Simulation summary

formula  case  theory  remark  Hf 4f7/2 chemical shift referenced to the substrate's own Hf 4f7/2 line [eV]
bare monoclinic-phase HfO2 (001) substrate  surface Hf atom (bonded to 6 O and H; 1.2 Å below the adsorbate-free surface's top heavy atom) beside intact adsorbed Si2H6, at a coverage of 0.95/nm²  PBEsol ΔSCF on r2SCAN+rVV10 geometries  its lab check passed, but had no case like this; the surface is metastable, as it has a lower form; at best metastable, as a reacted form is lower; a bond of the surface opens; less sure for a transition metal in a compound  0.01